Simulation summary

[HISS] vacant O site in low-density amorphous InGaZnO4 (mass density 5.24 g/cm³), simulation cell of 168 atoms, sample ID 5 (remark: a learned potential made the glass; not checked against measurements; corrected for the glass's own relaxation): energy of the conduction band minimum relative to the (+2/0) transition level, between each charge state's most favourable site = 0.13 eV